First-principles data

- Hf0.5Zr0.5O2:Y,Ga (P21/c monoclinic), Y on 6.25% and Ga on 6.25% of cation sites, compensating vacancies on 3.12% of O sites, zero stress, one Hf14Zr14Y2Ga2O62 special quasirandom structure (SQS): r2SCAN+rVV10 (remark: not checked against measurements) minimum pseudocubic lattice parameter 5.134 angstrom, pseudocubic lattice parameter b_pc, with a_pc ≤ b_pc ≤ c_pc 5.174 angstrom, largest pseudocubic lattice parameter 5.298 angstrom
- surface reaction CCCCC_ads → CCC_ads + C2_ads on Al3Ti(110), Al termination: r2SCAN+rVV10//rev-vdW-DF2 (remark: the same calculation in rev-vdW-DF2 missed its lab check) activation energy (E_a) relative to the adsorbed reactant state 1.04 eV
- free-standing (110) film of 10 cation layers cut from zinc blende (F-43m) GaN, indices based on a 4.5 × 4.5 × 4.5 Å unit cell, bare surfaces: one-shot HSE06 on r2SCAN+rVV10 orbitals and geometries (remark: not checked against measurements; the k-mesh can miss a band edge) depth of the bulk conduction band minimum below the mean vacuum level of the two faces 3.71 eV
- a free-standing (111) film of 5 cation layers cut from polar orthorhombic (Pca21) HfO2, polar axis c, with 2 × (O replaced by 2 F) on each face per 45 Å² cell: PBEsol on r2SCAN+rVV10 geometries (remark: not checked against measurements) total energy of the corresponding bulk phase relative to the bulk m-phase (P21/c) 60.0 meV per cation
- perovskite CaTiO3 with 5 Zr for Ti in 8 formula units, one quasi-random cell, stress-free, space group P1: PBEsol (remark: not checked against measurements) ω_min of the optical phonons at Γ (40-atom cell, nonanalytic term excluded) 73 1/cm, highest optic-mode wavenumber at the Brillouin-zone centre (cell of 40 atoms, LO–TO splitting omitted) 777 1/cm
- PtSi (space group No. 62), freestanding 0.54 nm (010) film, 3 monolayers, 300 K, transport along [100]: RPBE on rescaled r2SCAN geometries (remark: not checked against measurements) ballistic-limit G/W (chemical potential shift Δμ = -0.2 eV) 4.89 G₀/nm, ballistic-limit G/W (chemical potential shift Δμ = -0.1 eV) 4.15 G₀/nm, ballistic-limit G/W (chemical potential shift Δμ = +0.1 eV) 3.48 G₀/nm, ballistic-limit G/W (chemical potential shift Δμ = +0.2 eV) 3.76 G₀/nm
- free-standing (011) slab of nonpolar orthorhombic (Pbcn) ZrO2 with 8 cation layers, indexed in a 5.0 × 5.6 × 5.2 Å basis, double-sided H2O adsorption, 2 per side per 38 Å² cell: r2SCAN+rVV10 (remark: not checked against measurements; the Pbcn crystal isn't quite a minimum; it may have no barrier to the lower form; sensitive to the arrangement of H; only metastable) absolute value of the vacuum-level discontinuity across the film 0.00 eV
- gas-phase reaction TeH(NHMe) → TeH + NHMe: PBE0-D3(BJ) R(Te-N_LG) in the reactant, LG = leaving group 2.013 angstrom, total Wiberg-Mayer bond order to the leaving ligand 0.94, compliance-based force constant of the bond that breaks 252 N/m, net Bader charge on the leaving group in the reactant -0.41 e, electronic bond dissociation energy without fragment relaxation 224 kJ/mol
- ZnO in the flat-layer P6_3/mmc-type hexagonal structure (planarity imposed), 4.17% of cation sites occupied by Cd, zero stress, one Zn46Cd2O48 special quasirandom structure (SQS): PBEsol (remark: not checked against measurements) unit-cell dimension a 3.426 angstrom, c-axis lattice parameter 4.505 angstrom
- H adsorbed on clean W(110), coverage 7.1 nm⁻², reaction H(g) → H(surface), 0.85 nm² slab cell: RPBE//r2SCAN+rVV10 (remark: r2SCAN+rVV10 missed its lab check) mean energy of reaction for building up this coverage from zero -2.89 eV
- fluorinated α-Al2O3(0001), with 15.3 F per nm², reaction Al(C2H5)* + 2 F* → Al vacancy + AlF2(C2H5)(g) at a top Al atom (originally bonded to 3 O and 3 F), 1.37 nm² cell: rev-vdW-DF2//r2SCAN+rVV10 (remark: not checked against measurements) energy change on desorption of the etch product 2.66 eV
- [Ni(C5H7O2)(OH)(H2O)3] (solvent: water), octahedral, triplet, ligand bound by 2 carbonyl O; ligand, in any protonation state: acetylacetonate: B3LYP-D4/C-PCM with no outer waters length of the O–H bond to the most positive H atom 0.971 angstrom, zero-point energy 516.6 kJ/mol, coordination number of nickel 6